Computed values

Compound  System  Method  Bond length from Co to the ligand's carboxyl O [Å]  Shortest bond length from Co to water [Å]  Longest bond length from Co to water [Å]
aqueous [Co(C2HO4)(H2O)5]²⁺  octahedral, singlet, ligand bound by 1 carboxyl O, protonated at carboxyl O; ligand, in any protonation state: oxalate  B3LYP-D4/C-PCM with no outer waters  1.883  1.906  1.936